Calculated properties

| Compound | Symmetry | Theory | Result |
|---|---|---|---|
| ordered HfAs$_{0.75}$P$_{0.25}$ | P-3m1 | r2SCAN | wavelength (dip in reflectance) 410 nm; reflectance (dip in reflectance) 37 % |
| Ag$_9$ZnIn$_2$ | P4/mmm | r2SCAN | plasma frequency 7.44 eV; rms Fermi velocity 11.6 ×10⁵ m/s; resistivity times mean free path 10.8 ×10⁻¹⁶ Ω m²; lowest plasma frequency 6.65 eV; highest plasma frequency 7.81 eV; resistivity times mean free path along best axis 10.0 ×10⁻¹⁶ Ω m² |
| Co$_3$Al | Fm-3m | r2SCAN | site moments (Al) -0.05 μB |
| NaCuHg$_2$F$_8$ | Cmmm | r2SCAN | largest spin moment within a sphere 1.17 μB |